{"formula": "wurtzite AlN", "sg": "P63mc", "case": "Ga on Al's site next to O on N's site, charge 0, spin 1/2, about Cs symmetry, nucleus: O with 3 Al at 1.81 to 1.83 Å, part of the defect, 2.51 Å from the atom with the most spin", "xc": "r²SCAN on HSE06 geometries", "remark": "this charge is never the stable one; in a test radical the isotropic part was over 25% off the all-electron value", "¹⁷O hyperfine coupling (Axx + Ayy + Azz)/3 [MHz]": -193, "A_dip(¹⁷O) (A∥ = A_iso + 2A_dip) [MHz]": -19.0}
{"formula": "wz-ZnO with a cation-site Be concentration of 25%", "case": "(0001) epitaxial film, +3% biaxial strain, alloy modeled by one Zn36Be12O48 SQS, polarization reversal of 48 formula units along the lowest path found without constraints", "xc": "HSE06 on r²SCAN+rVV10 geometries", "calculated bandgap (at the transition state) [eV]": 3.30}
{"formula": "tantalum disilicide", "sg": "P6222", "case": "Zr dopant on a Si site", "xc": "RPBE on r²SCAN geometries", "remark": "not checked against measurements", "Zr impurity formation energy, referenced to bulk Zr and bulk Si [eV]": 1.91}
{"formula": "amorphous SiO2 with 4.1 OH per nm²", "case": "band of the C-C stretch of CH bonded to two C and Ru (the higher in wavenumber of 2 such; 2 modes per cell) at the reacting site before the step O-H* + O-Ru(C5H5)* → (O)2Ru* + CpH (earlier: RuCp2 binds at O-H and loses Cp as CpH), 1.5 nm² cell", "xc": "GGA-PBEsol", "remark": "not checked against measurements; one small patch, and a learned potential made the glass; rough, from few k-points", "infrared intensity per cell, sum of the two in-plane polarizations [km/mol]": 2.0}
{"formula": "clean Cu(100) surface", "case": "surface Cu atom (bonded to 8 Cu, and to C and W of the adsorbate; 0.1 Å above the adsorbate-free surface's top heavy atom; one of 4 alike) beside reacted W(CO)6 (split into C5O5W (on Cu) and CO (on Cu)), adsorbed at an areal density of 0.99/nm²", "xc": "RPBE ΔSCF on r²SCAN+rVV10 geometries", "remark": "its lab check passed, but had no case like this; other products may be lower", "Cu 2p3/2 core-level binding energy (CLBE, Fermi-level reference, aligned to one measured peak) [eV]": 932.79, "ΔEB(Cu 2p3/2) relative to the substrate line [eV]": -0.02}
{"formula": "In-Ga-Zn oxide (amorphous, 3:1:1 metal atomic ratio)", "case": "Zn atom (bonded to 4 O; to 3 O without the defect; 3.31 Å from the defect) at an O vacancy (charge +2; the missing O was bonded to 3 In; nearest metals In at 2.4 Å, In at 2.5 Å, In at 3.0 Å, Zn at 3.1 Å and In at 3.2 Å)", "xc": "HSE06 on r²SCAN geometries", "remark": "such values missed their lab check; a learned potential made the glass", "nuclear quadrupole coupling constant C_Q of ⁶⁷Zn [MHz]": 33.0}
{"formula": "rutile TiO2", "sg": "P42/mnm", "case": "Hg on Ti's site, net spin 1 μB at charge +1 and 0 μB at charge 0", "xc": "DD-r²SCAN", "remark": "one charge is never the lowest (negative U); depends on the cell's size; the host also self-traps holes; from an extrapolated curve; such barriers missed their lab check, and real ones can be far lower", "height of the crossing point above the initial-state minimum in the configuration coordinate diagram, hole capture at q = 0 [eV]": 0.00}
{"formula": "free-standing rutile (P42/mnm) SnO2(110) slab with 4 cation layers", "case": "cell: 2×1, cell area: 43 Å², HF uptake: 2 per face per cell", "xc": "r²SCAN+rVV10", "remark": "not checked against measurements", "average Bader charge per cation in cation layer 1 from each surface, both sides averaged [e]": 2.61, "average Bader charge per cation in cation layer 2 from each surface, both sides averaged [e]": 2.60}
{"formula": "the aqueous oxidation of the Si-Si bond of SiH2F-SiH3 (a cluster model of silicon) by H2O2 with HCl", "case": "3 further explicit waters, etchant at 1 mol/L, its parts already together, one-step oxidation", "xc": "ωB97M-V/SMD//B3LYP-D4", "remark": "this method missed its lab check", "gas-phase electronic contribution to the activation free energy at 25 °C [kJ mol⁻¹]": 99.6, "solvation part of ΔG_act (continuum model, T = 25 °C) [kJ mol⁻¹]": -59.6, "ΔZPE term of the free-energy barrier ΔG‡ at 25 °C [kJ mol⁻¹]": 3.0, "thermal enthalpy component of the free energy barrier at 25 °C [kJ mol⁻¹]": -0.4, "−TΔ‡S (25 °C) [kJ mol⁻¹]": 50.8}
{"formula": "H transfer to the surface (Si3H8* → SiH3SiH2SiH2* + H*) on the Si-terminated (112) slab of tetragonal WSi2 with a preadsorbed O layer of 12.9 atoms nm⁻²", "case": "in-plane cell area 1.24 nm²", "xc": "harmonic transition-state theory on optB88-vdW//rev-vdW-DF2", "remark": "the same calculation in rev-vdW-DF2 missed its lab check on clean surfaces' barriers; the surface itself rearranges; it may split as it lands; may include a further rebuilding of the surface", "lg(k_fwd/s⁻¹) at 200 °C": -0.7, "lg(k_fwd/s⁻¹) at 300 °C": 1.6, "lg(k_fwd/s⁻¹) at 400 °C": 3.3}
{"formula": "amorphous phase of Hf2Si2O5N2", "case": "reaction Si-N + HBr → Si-Br + H-N of one molecule with one Si-N bond, a single 1.72 Å bond taken as typical, Si under attack has 2 Si–O and 2 Si–N bonds, leaving N bridges 3 Si with angles of 109° and 128° to the attacked bond", "xc": "PBE0-D3(BJ) on r²SCAN+rVV10 geometries", "remark": "the same calculation in r2SCAN+rVV10 missed its lab check on reaction energies; a learned potential made the glass; other bonds change too; the search is unsure in glasses with a metal; the molecule splits at another bond first; the attacked bond doesn't fully break", "overall reaction energy from the free gas molecule and guest-free glass to the product (negative if downhill) [eV]": 0.96}
{"formula": "4H-silicon carbide", "case": "defect pair of an O dopant on a C site and a S dopant on a C site, 4H polytype, charge +1, spin 1/2, on the hexagonal site of C and the hexagonal site of C, about C1 symmetry, nucleus: Si with 1 O at 1.87 Å, 2 C at 1.88 to 1.89 Å, 1 Si at 2.39 Å and 1 S at 2.48 Å, 3.1 Å from the atom with the most spin", "xc": "HSE", "remark": "probably depends on the cell's size; sensitive to the k-mesh", "Voronoi spin population of the atom [electrons]": 0.048, "integrated s spin density inside the atomic PAW sphere [electrons]": 0.004, "Np↑ − Np↓ in the atom's PAW sphere [electrons]": 0.017, "atomic d spin population ρd (PAW sphere) [electrons]": 0.002}
{"formula": "cubic gallium phosphide", "case": "Cl dopant on a P site, charge 0, atom: Ga with 3 P at 2.37 to 2.65 Å, 1 Ga at 2.71 Å and 1 Cl at 2.90 Å, 2.9 Å from the defect", "xc": "r²SCAN ΔSCF", "remark": "such values missed their lab check, which had only other elements; one k-point can split like atoms by about 0.3 eV", "Ga 2p core-level binding energy shift from the defect-free crystal [eV]": -0.34, "initial-state Ga 2p binding-energy shift with respect to the pristine crystal [eV]": -0.24, "final-state relaxation contribution to the Ga 2p BE shift from the perfect-lattice value [eV]": -0.10}
{"formula": "interstitial H near the Si3N4/GaN(1-100) interface", "case": "site in a-Si3N4 at 0.8 Å from interface no. 2, bound to 1 N in the +1 state and to 1 Ga plus 1 Si in the -1 state", "xc": "TASK", "remark": "one site in one model; the same calculation in HSE06 missed its lab check", "effective correlation energy U for defect charge q = 0 [eV]": -3.81}
{"formula": "the gas-phase ligand exchange RuCl4 + SiH2Cl2 → RuHCl3 + SiHCl3", "xc": "r²SCAN-D4//ωB97X-D3(BJ)", "remark": "not checked against measurements; a ground state's spin is unsure", "enthalpic barrier at 298 K from infinitely separated reactants along the singlet reaction path [kJ mol⁻¹]": 58.6}
{"formula": "gaseous AsCl2(OtBu)", "case": "name: (tert-butoxy)dichloroarsine", "xc": "binary-encounter-Bethe (BEB) theory on Hartree-Fock orbitals with an ωB97M-V threshold", "remark": "this method missed its lab check", "peak total electron-impact ionisation cross-section [Å²]": 20.6}
{"formula": "gallium zinc oxide (amorphous, 5 Ga per 1 Zn)", "case": "Ga atom (bonded to 5 O at 1.89 to 2.01 Å), defect-free, melt-quenched sample 6", "xc": "HSE06 on r²SCAN geometries", "remark": "such values missed their lab check; a learned potential made the glass", "nuclear quadrupole coupling constant C_Q of ⁷¹Ga [MHz]": 13.2}
{"formula": "wet-etch step in which H3PO4 and H3O⁺ in water jointly break the Si-N bond of the SiCN cluster model Si(CH2SiH3)(OH)2-NHSiH3", "case": "with 3 extra water molecules treated explicitly, 1 mol L⁻¹ preassembled etchant, via an associative pathway", "xc": "ωB97M-V/C-PCM//B3LYP-D4", "remark": "this method missed its lab check; in ωB97M-V/SMD it lies below a neighboring minimum, so is no barrier from that side", "ΔG of TS2 vs. separated reactants (Si–N cleavage, 25 °C) [kJ mol⁻¹]": 16.0}
{"formula": "rutile germanium dioxide", "sg": "P42/mnm", "case": "Br hopping between interstitial positions, path: the lowest for long-range travel, charge -1", "xc": "HSE", "remark": "a rival form or path lies close; not checked against measurements", "lowest eigenvalue of the saddle-point elastic dipole tensor relative to the orientation-averaged ground state (positive for lattice expansion) [eV]": -14.0, "ΔP2 (ΔP1 ≤ ΔP2 ≤ ΔP3), principal values of the saddle-point elastic dipole minus the orientation-averaged ground-state dipole, positive = expansive [eV]": 3.4, "ΔP_max, largest principal elastic dipole of the transition state after subtracting the orientation-averaged ground-state dipole (positive for dilatation of the crystal) [eV]": 5.8}
{"formula": "substrate-free alpha-Al2O3 film (R-3c corundum) with (0001) orientation and 7 layers of cations", "case": "p(2×2), bare surfaces, 1 In_Al per 78 Å² cell in the first subsurface cation layer, hkl on a = 4.8, b = 4.8, c = 13.0 Å", "xc": "r²SCAN on r²SCAN+rVV10 geometries", "remark": "not checked against measurements", "solution energy (taking up bixbyite In2O3 and giving off corundum) [eV per In]": 1.292, "doping-induced change in the vacuum level difference (dopant-side surface minus opposite surface) [eV]": -0.11}
{"formula": "Mn substituting for Si at the coincidence interface of tetragonal MoSi2(110) with Ta-terminated WC-type TaN(0001)", "case": "one solute atom per 0.71 nm², matched at 4:9 surface cells, rotated by 0.1°, TaN strained by 2.8% and 2.5%", "xc": "RPBE", "remark": "not checked against measurements; an idealized interface, with no sites tried inside the TaN", "E_seg,min (from a substitutional site in bulk MoSi2, negative if bound) [eV]": -1.21}
{"formula": "surface reaction CCO_ads → C2_ads + O_ads on single-crystal Ir(100)", "xc": "RPBE//rev-vdW-DF2", "Ea from the adsorbed reactant [eV]": 2.79}
{"formula": "Pd3Be", "sg": "Cmcm", "xc": "TASK", "remark": "not checked against measurements", "ballistic-limit conductance per cross-sectional area, current crossing the (111) plane [×10¹⁵ S/m²]": 0.678, "orientation-averaged ballistic conductance per unit area [×10¹⁵ S/m²]": 0.628}
{"formula": "reaction Hf(N(CH3)2)3Cp(NH)* → Hf(N(CH3)2)3(Cp)* + NH* on Hf/N-terminated HfN(100)", "xc": "optB88-vdW//rev-vdW-DF2", "remark": "the same calculation in rev-vdW-DF2 missed its lab check; a much lower path may exist", "Ea from the adsorbed reactant [eV]": 3.21}